BaEuH2Cl2 (space group Imma) / LDA+U (remark: doubtful: it includes the strain energy of another functional's geometry) / E_mix (ref. EuHCl and BaHCl, both P4/nmm): 18.78 meV/atom
LaTlSeTe (space group R3m) / GGA-PBEsol / bulk modulus B0: 35 GPa
Cu2ZnAl2 (100) surface (space group Pmmn), 8.1-Å-thick slab / r²SCAN+rVV10 / WF: 4.7 eV
Ag5Cu4 (space group R3) / PET-MAD-S 1.6 (machine-learned potential) / bulk modulus B0: 108 GPa
Zr3Fe2Cu (110) surface (space group P4/mmm), 4.4-Å-thick slab / EAM (force field) / E_surf: 2.3 J/m²
Sn3GeSi10 (space group R3m), neutral Si vacancy (site 7 of 10), 42-atom cell / HSE / calculated HOMO-LUMO gap: 0.000 eV / total spin magnetic moment of the cell: 0.000 μ_B / largest on-site spin moment: 0.016 μ_B
ordered Mg0.5Hg0.5S (100) surface (space group Pna21), 3.5-Å-thick slab / HSE / E_surf: 0.3 J/m²
MoFeRhNi (100) surface (space group I-4m2), 3.6-Å-thick slab / GGA-PBEsol / DOS near EF (about ±0.2 eV): 1.205 states/eV per atom / largest on-site spin moment: 2.382 μ_B
Rh5Zn (101) surface (space group P4/mmm), 7.8-Å-thick slab / GGA-PBEsol / DOS near EF (about ±0.2 eV): 1.409 states/eV per atom
BaIrSbO6 (space group P312), (11-20) surface, 10.6 Å film / GGA-PBEsol / largest on-site spin moment: 0.580 μ_B
CaYIr4 (space group F-43m), strontium replacing yttrium, 1-in-4 replacement / LDA / DOS near EF (about ±0.4 eV): 0.767 states/eV per atom
SrPdP (space group P213), Ag substituting for Pd, 1 in 8 / GGA-PBEsol / DOS near EF (about ±0.4 eV): 0.365 states/eV per atom
PuB12 (space group Fm-3m), (001) surface, 11.1 Å film / GGA-PBEsol / E_surf: 4.1 J/m²
Sr3BeN2O (space group P4/mmm), Ga substituting for Be, 1 in 4 / WC (remark: doubtful: it includes the strain energy of another functional's geometry) / substitution energy: 2.0 eV
Au3Ag2In (100) surface (space group Pmmn), 4.8-Å-thick slab / WC (remark: doubtful) / DOS near EF (about ±0.2 eV): 0.397 states/eV per atom
V4AlC2P (space group P-6m2), boron replacing carbon, 1-in-8 replacement / GGA-PBEsol / DOS near EF (about ±0.4 eV): 0.474 states/eV per atom
ZrTaNb2 (space group P4/mmm) / HSE / elastic stiffness coefficient c33: 192.0 GPa / elastic stiffness coefficient c44: 35.29 GPa / Poisson's ratio (Voigt–Reuss–Hill average): 0.383
TaCo2NiSi5 (11-20) surface (space group P3m1), 3.8-Å-thick slab / GGA-PBEsol / E_surf: 2.1 J/m²
Hf5Bi4 (space group I4/m) / HSE / DOS near EF (about ±0.4 eV): 0.751 states/eV per atom
ordered Mg0.2Hg0.8S0.2Te0.8 (space group Imm2), neutral vacant sulfur site, simulation box of 50 atoms / HISS / calculated widest band gap in the vicinity of the Fermi level: 1.077 eV / calculated HOMO-LUMO gap: 1.077 eV
MgCdHg2Te4 (space group R3m) / GGA-PBEsol / polycrystalline shear modulus in the Voigt-Reuss-Hill approximation: 13.18 GPa / isotropic Young's modulus in the Voigt–Reuss–Hill (VRH) scheme: 35.64 GPa / elastic stiffness coefficient c11: 62.42 GPa / elastic stiffness coefficient c12: 32.02 GPa / elastic stiffness coefficient c13: 27.00 GPa / elastic stiffness coefficient c33: 63.61 GPa
AgCu8Se6 (space group R-3), iodine replacing selenium, 1-in-12 replacement / vdW-DF2 (remark: doubtful: it includes the strain energy of another functional's geometry) / substitution energy: -0.6 eV
Sc3AlN4 (space group Pmmn) / r²SCAN / enthalpy of formation: -1.9 eV per atom
BaCaZnS3 (space group Cmcm), neutral vacant zinc site, vs. pure elements, 36 atoms/cell / r²SCAN+D3(BJ)-ATM / E_f: 4.1 eV
1T-ZrTe2, vanadium replacing zirconium, 1-in-9 replacement / r²SCAN+rVV10 (remark: doubtful: it includes the strain energy of another functional's geometry) / substitution energy: 2.1 eV
AgInGeO4 (100) surface (space group I-4), 10.8-Å-thick slab / HSE / EA: 5.9 eV
TiFe2Co5 (100) surface (space group I4/mmm), 5.8-Å-thick slab / r²SCAN (remark: doubtful) / WF: 4.6 eV
SnCoGe (110) surface (space group F-43m), 18.7-Å-thick slab / HSE / WF: 4.6 eV
Ti3RhPt2, film, in (110) orientation,, film thickness ca. 8 Å, Miller indices {110} referred to the underlying tetragonal lattice / r²SCAN / WF: 4.2 eV
MgZr2In (space group I4/mmm) / GGA-PBEsol / elastic stiffness coefficient c13: 71.13 GPa / elastic stiffness coefficient c33: 123.1 GPa / elastic stiffness coefficient c44: 79.64 GPa / Poisson's ratio (Voigt–Reuss–Hill average): 0.317 / longitudinal sound speed in the polycrystalline material: 4.658 km/s / polycrystalline transverse sound velocity: 2.413 km/s
Si7Ge4Sn3 (space group Cm), neutral vacant silicon site (site 3 of 7), simulation box of 42 atoms / GGA-PBEsol / calculated HOMO-LUMO gap: 0.000 eV
NaAsS2 (100) surface (space group C2/c), 13.2-Å-thick slab / HSE03 / valence band maximum below the vacuum level: 5.3 eV